DFT results

Within r2SCAN molecular dynamics, the recoil ejection of SiH from the surface of Si(100)-(2×1), with one H on each dimer atom (kick along the outward normal to the group SiH as a whole, which has 3 Si-Si bonds to the surface and whose Si lies 1.39 Å below the highest atom, 1.18 nm² cell at 0 K) (remark: not checked against measurements) is found to have an outward E_kin of SiH after escape (estimate for 9.638 eV recoil) of 0.01 eV and an outward E_kin of SiH after escape (estimate for 10.24 eV recoil) of 1.13 eV.